DFT results

Task: estimate the harmonic transition-state theory on r²SCAN+rVV10//rev-vdW-DF2 result for the reaction SiH2I2* → SiHI2* + H* on Si-terminated PtSi(011) (axes b < a < c) precovered with 3.8 CH3 per nm² (1.58 nm² cell) (remark: the same calculation in rev-vdW-DF2 missed its lab check on clean surfaces' barriers).
Answer: log10 of the forward rate constant in s⁻¹ (200 °C) 10.3, log10 of the forward rate constant in s⁻¹ (300 °C) 10.6, log10 of the forward rate constant in s⁻¹ (400 °C) 10.9 and log10 of the backward rate constant in s⁻¹ (300 °C, per site at unit coverages) -3.5

Q: What does HSE06 give for an interstitial lithium atom paired with a magnesium atom occupying a silicon lattice site (Li_i–Mg_Si) in alpha-quartz silica (space group P3221, no. 154) (total magnetic moment 1 μB for q = +2 and 2 μB for q = +1, metastable configuration at q = +1) (remark: it has rearranged away from the named sites; the same atoms are lower as another defect)?
A: The mass-weighted displacement ΔQ between the charge states (+2/+1) is 8.85 amu^½ Å and the largest displacement of an atom between the charge states (+2/+1) is 1.02 Å.

Q: What does harmonic transition-state theory on r²SCAN+rVV10//rev-vdW-DF2 give for the reaction Mo(CH2CHCH2)Cp(CO)2* → MoCp(CO)2* + CH2CHCH2* on Mo(321) precovered with 1.8 (Cp) per nm² (slab area 1.67 × 10⁻¹⁴ cm² per cell) (remark: the same calculation in rev-vdW-DF2 missed its lab check on clean surfaces' barriers; the barrier may be far too high, as the path may not begin at the reactant's lowest pose; DFT didn't follow the whole path; may be too fast, as any rise to the separated fragments isn't counted)?
A: The log10 of the reaction probability per collision from the gas (300 °C, if the layer doesn't block it) is 0.0.

Task: estimate the PBEsol result for anatase TiO2 with 3 B for Ti and 1 interstitial B in 16 formula units (lowest arrangement found, stress-free, space group P1, the ideal anatase cell's axes a ≤ b, single domain at 0 K and fixed strain) (remark: the same calculation in r2SCAN+rVV10 missed its lab check).
Answer: mean static permittivity 29.1, static permittivity along a 35.7, static permittivity along b 29.5 and static permittivity along c 22.0

Task: estimate the PBE0-D3(BJ)/SMD//B3LYP-D4 with 12 explicit outer waters result for the aqueous equilibrium [Pb(C4H4O6)(H2O)2] ⇌ [Pb(C4H3O6)(H2O)2]⁻ + H⁺ (ligand, in any protonation state: L-tartrate) (remark: the same calculation in ωB97M-V/SMD missed its lab check; the method's mean absolute error on like measurements is 2.2 log units).
Answer: pKa at 25 °C 5.6

Q: What does rev-vdW-DF2 give for Al(CH3)2 adsorbed on (110)-oriented, Al/Ni-terminated NiAl after prior adsorption of 3.2 CH2CHCH2 per nm² (slab area 0.94 × 10⁻¹⁴ cm² per cell)?
A: The net Bader charge on the adsorbate is 0.38 e, the work function change on adsorption is 0.24 eV and the highest harmonic wavenumber of the adsorbate is 3032 cm-1.

Task: estimate the LAK with a full core hole on r²SCAN geometries result for an O atom (neighbours Ga at 1.86 Å (which has 4 O), Ga at 1.87 Å (4 O), Ga at 1.91 Å (4 O)) in amorphous Ga-Zn-O with Ga:Zn = 2:1 (defect-free, melt-quenched sample 7, broadened by 1 eV, energy scale aligned to the experimental peak of ZnO) (remark: such values missed their lab check; a learned potential made the glass).
Answer: onset of the O K-edge absorption (where the cross-section reaches 0.25 Mb) 532.95 eV, centroid of the O K-edge absorption (over 528 to 548 eV) 539.04 eV, peak energy of the O K-edge absorption (1st of 2 peaks) 535.2 eV and peak energy of the O K-edge absorption (2nd of 2 peaks) 543.4 eV

Task: estimate the HSE06 result for a gallium atom occupying an aluminum lattice site paired with a carbon atom occupying an aluminum lattice site (Ga_Al–C_Al) in sapphire (alumina) (charge +3, spin 1, about C1 symmetry, nucleus: Al with 6 O at 1.83 to 2.00 Å, 3.26 Å from the atom with the most spin) (remark: the sign means little, as η is near 1).
Answer: quadrupole coupling eQVzz/h of ²⁷Al -3.04 MHz and field-gradient asymmetry η 0.94

Task: estimate the LAK ΔSCF on r²SCAN geometries result for an O atom (neighbours In at 2.13 Å (which has 6 O), In at 2.24 Å (5 O), In at 2.25 Å (5 O), In at 2.31 Å (5 O); 2.89 Å from the defect) at an O vacancy holding two H (charge 0; as two H on metals; the missing O was bonded to 3 In; nearest metals In at 2.0 Å, In at 2.1 Å, In at 2.2 Å, In at 3.3 Å and Zn at 3.3 Å) in amorphous In-Zn-O with In:Zn = 5:1 (remark: not checked against measurements; a learned potential made the glass).
Answer: core-level O 1s binding-energy shift (relative to its element's mean in the defect-free film) 0.15 eV

Q: What does HSE06 on r²SCAN geometries give for a Ga atom (bonded to 4 O at 1.80 to 1.94 Å) (the lower in coupling of 2 such) in amorphous In-Ga-O with In:Ga = 1:5 (no defects, quench #5) (remark: such values missed their lab check; a learned potential made the glass)?
A: The quadrupole coupling C_Q of ⁷¹Ga is 19.0 MHz.

Task: estimate the HSE06 result for an As dangling bond (backed by three Ga) near the interface of HfO2 on GaAs(110) (1.3 Å into the GaAs from interface 1, the upper (110) face of GaAs against HfO2, total charge +1, reaction: As-H + H on an anion → bare As + H2) (remark: one path at one site in one model; an end point may not be fully relaxed; more than one step, with one saddle converged; HSE06 and r2SCAN have different tops; not checked against measurements).
Answer: forward barrier 1.82 eV

Q: What does LAK on r²SCAN geometries give for a Zn atom (bonded to 4 O; 1.95 Å from the defect) at an O vacancy (charge +2; the missing O was bonded to 4 Zn; nearest metals Zn at 1.9 Å, Zn at 2.1 Å, Zn at 2.4 Å, Zn at 2.9 Å and Zn at 2.9 Å) in amorphous In-Zn-O with In:Zn = 1:3 (remark: such values missed their lab check; a learned potential made the glass; the sign means little, as η is near 1)?
A: The quadrupole coupling C_Q of ⁶⁷Zn is 20.6 MHz.